{"formula": "β-Ga2O3", "sg": "C2/m", "case": "Si migration by the vacancy mechanism, path: the lowest for long-range travel within one plane, on Ga's site, paired with a vacancy of Ga, charge -2", "xc": "PBEsol", "remark": "depends on the cell's size; a rival form or path lies close; not checked against measurements", "volume of migration, defined as +∂Em/∂p [Å^3]": 2.4, "dE_m/dε for in-plane biaxial strain, (001) plane (ε > 0 in tension) [meV/%]": -126, "slope of the hopping barrier versus tensile strain for uniaxial loading along [100] [meV/%]": 13}
{"formula": "BN", "sg": "F-43m", "case": "W migration by the interstitial mechanism, path: the lowest for long-range travel, charge +2", "xc": "HSE06", "remark": "a rival form or path lies close; not checked against measurements", "volume of migration, defined as +∂Em/∂p [Å^3]": -2.1, "minimum ∂Em/∂ε_biax over orientations, (001) plane, tensile strain positive [meV/%]": 50, "rate of change of the diffusion barrier with equibiaxial tensile strain in the (001) plane, highest value over orientations [meV/%]": 96, "minimum strain derivative of the migration barrier over orientations, uniaxial stress along [110] (tensile strain positive) [meV/%]": -10, "(∂Em/∂ε)_max over orientations, uniaxial stress along [110], tension positive [meV/%]": 94}
{"formula": "4H-CSi", "case": "Si-vacancy-assisted migration of Si-site Ge, path: the lowest for long-range travel within one plane, charge -2", "xc": "PBEsol", "remark": "a rival form or path lies close; the pair may not be bound; not checked against measurements", "volume of migration, defined as +∂Em/∂p [Å^3]": -1.4}
{"formula": "magnesium oxide MgO", "sg": "No. 225", "case": "O-vacancy-assisted migration of O-site Cl, path: the lowest for long-range travel, charge +3", "xc": "HSE06", "remark": "a rival form or path lies close; an unconfirmed saddle; not checked against measurements", "volume of migration, defined as +∂Em/∂p [Å^3]": 4.8, "minimum ∂Em/∂ε_biax over orientations, (001) plane, tensile strain positive [meV/%]": -116, "rate of change of the diffusion barrier with equibiaxial tensile strain in the (001) plane, highest value over orientations [meV/%]": -44, "minimum strain derivative of the migration barrier over orientations, uniaxial stress along [110] (tensile strain positive) [meV/%]": -167, "(∂Em/∂ε)_max over orientations, uniaxial stress along [110], tension positive [meV/%]": 56}
{"formula": "baddeleyite-type HfO2", "case": "interstitial Be diffusion, path: the lowest for long-range travel along one line, charge +2", "xc": "PBEsol", "remark": "a rival form or path lies close; not checked against measurements", "volume of migration, defined as +∂Em/∂p [Å^3]": 2.8, "dE_m/dε for in-plane biaxial strain, (001) plane (ε > 0 in tension) [meV/%]": 6, "slope of the hopping barrier versus tensile strain for uniaxial loading along [100] [meV/%]": -22}
{"formula": "theta-Al2O3", "case": "interstitial W diffusion, path: the lowest for long-range travel along one line, charge +2", "xc": "HSE06", "remark": "a rival form or path lies close; not checked against measurements", "volume of migration, defined as +∂Em/∂p [Å^3]": -2.4}
{"formula": "α-Ge", "case": "interstitial Mn diffusion, path: the lowest for long-range travel, charge +2", "xc": "HSE06", "remark": "the same calculation in r2SCAN missed its lab check", "volume of migration, defined as +∂Em/∂p [Å^3]": 4.8, "dE_m/dε for in-plane biaxial strain, (001) plane (ε > 0 in tension) [meV/%]": -28, "minimum strain derivative of the migration barrier over orientations, uniaxial stress along [110] (tensile strain positive) [meV/%]": -22, "(∂Em/∂ε)_max over orientations, uniaxial stress along [110], tension positive [meV/%]": -5}
{"formula": "α-Ti", "sg": "No. 194", "case": "Ti-vacancy-assisted migration of Ti-site Mg, path: the lowest for long-range travel within one plane", "xc": "PBEsol", "remark": "a rival form or path lies close; this method missed its lab check", "volume of migration, defined as +∂Em/∂p [Å^3]": -1.9, "dE_m/dε for in-plane biaxial strain, (001) plane (ε > 0 in tension) [meV/%]": 27, "minimum strain derivative of the migration barrier over orientations, uniaxial stress along [100] (tensile strain positive) [meV/%]": -35, "(∂Em/∂ε)_max over orientations, uniaxial stress along [100], tension positive [meV/%]": 79}
{"formula": "Rh", "sg": "No. 225", "case": "interstitial H diffusion, path: the lowest for long-range travel", "xc": "r2SCAN", "remark": "the same calculation in PBEsol missed its lab check", "volume of migration, defined as +∂Em/∂p [Å^3]": 1.3, "minimum ∂Em/∂ε_biax over orientations, (111) plane, tensile strain positive [meV/%]": -78, "rate of change of the diffusion barrier with equibiaxial tensile strain in the (111) plane, highest value over orientations [meV/%]": -18, "slope of the hopping barrier versus tensile strain for uniaxial loading along [100] [meV/%]": -9}
{"formula": "diamond cubic Si", "case": "interstitial Ag diffusion, path: the lowest for long-range travel, charge +1", "xc": "PBEsol", "remark": "the same calculation in r2SCAN missed its lab check", "volume of migration, defined as +∂Em/∂p [Å^3]": 3.6, "dE_m/dε for in-plane biaxial strain, (001) plane (ε > 0 in tension) [meV/%]": -25, "minimum strain derivative of the migration barrier over orientations, uniaxial stress along [110] (tensile strain positive) [meV/%]": -28, "(∂Em/∂ε)_max over orientations, uniaxial stress along [110], tension positive [meV/%]": 5}
{"formula": "C", "sg": "Fd-3m", "case": "W migration by the interstitial mechanism, path: the lowest for long-range travel, charge 0", "xc": "PBEsol", "remark": "a rival form or path lies close; the same calculation in r2SCAN missed its lab check", "volume of migration, defined as +∂Em/∂p [Å^3]": 2.9, "minimum ∂Em/∂ε_biax over orientations, (001) plane, tensile strain positive [meV/%]": -234, "rate of change of the diffusion barrier with equibiaxial tensile strain in the (001) plane, highest value over orientations [meV/%]": 49, "minimum strain derivative of the migration barrier over orientations, uniaxial stress along [110] (tensile strain positive) [meV/%]": -326, "(∂Em/∂ε)_max over orientations, uniaxial stress along [110], tension positive [meV/%]": 374}
{"formula": "ordered Hf0.5Zr0.5O2", "sg": "No. 7", "case": "interstitial N diffusion, an ordered alloy, path: the lowest for long-range travel along one line, charge +3", "xc": "HSE06", "remark": "a rival form or path lies close; not checked against measurements", "volume of migration, defined as +∂Em/∂p [Å^3]": 1.1, "dE_m/dε for in-plane biaxial strain, (001) plane (ε > 0 in tension) [meV/%]": 37, "slope of the hopping barrier versus tensile strain for uniaxial loading along [100] [meV/%]": -73}
{"formula": "Au", "sg": "Fm-3m", "case": "Mn migration by the vacancy mechanism, path: the lowest for long-range travel, on Au's site, paired with a vacancy of Au", "xc": "r2SCAN", "remark": "a rival form or path lies close; the same calculation in PBEsol missed its lab check", "volume of migration, defined as +∂Em/∂p [Å^3]": 3.3, "minimum ∂Em/∂ε_biax over orientations, (111) plane, tensile strain positive [meV/%]": -19, "rate of change of the diffusion barrier with equibiaxial tensile strain in the (111) plane, highest value over orientations [meV/%]": -16, "minimum strain derivative of the migration barrier over orientations, uniaxial stress along [100] (tensile strain positive) [meV/%]": -48, "(∂Em/∂ε)_max over orientations, uniaxial stress along [100], tension positive [meV/%]": 21}
{"formula": "zinc-blende GaAs", "sg": "F-43m", "case": "Cl migration by the interstitial mechanism, path: the lowest for long-range travel, charge +1", "xc": "PBEsol", "remark": "a rival form or path lies close; the same calculation in r2SCAN missed its lab check", "volume of migration, defined as +∂Em/∂p [Å^3]": 4.5, "minimum ∂Em/∂ε_biax over orientations, (001) plane, tensile strain positive [meV/%]": -55, "rate of change of the diffusion barrier with equibiaxial tensile strain in the (001) plane, highest value over orientations [meV/%]": 46, "minimum strain derivative of the migration barrier over orientations, uniaxial stress along [110] (tensile strain positive) [meV/%]": -27, "(∂Em/∂ε)_max over orientations, uniaxial stress along [110], tension positive [meV/%]": 28}
{"formula": "bcc Mo", "case": "Mo-vacancy-assisted migration of Mo-site Zr, path: the lowest for long-range travel", "xc": "RPBE", "remark": "the same calculation in PBEsol missed its lab check", "volume of migration, defined as +∂Em/∂p [Å^3]": 0.2, "minimum ∂Em/∂ε_biax over orientations, (110) plane, tensile strain positive [meV/%]": -43, "rate of change of the diffusion barrier with equibiaxial tensile strain in the (110) plane, highest value over orientations [meV/%]": 49, "minimum strain derivative of the migration barrier over orientations, uniaxial stress along [100] (tensile strain positive) [meV/%]": -6, "(∂Em/∂ε)_max over orientations, uniaxial stress along [100], tension positive [meV/%]": 7}
{"formula": "A-La2O3", "case": "O-vacancy-assisted migration of O-site F, path: the lowest for long-range travel within one plane, charge +3", "xc": "r2SCAN", "remark": "the pair may not be bound; a rival form or path lies close; not checked against measurements", "volume of migration, defined as +∂Em/∂p [Å^3]": 4.3, "dE_m/dε for in-plane biaxial strain, (001) plane (ε > 0 in tension) [meV/%]": -52, "minimum strain derivative of the migration barrier over orientations, uniaxial stress along [100] (tensile strain positive) [meV/%]": -24, "(∂Em/∂ε)_max over orientations, uniaxial stress along [100], tension positive [meV/%]": -1}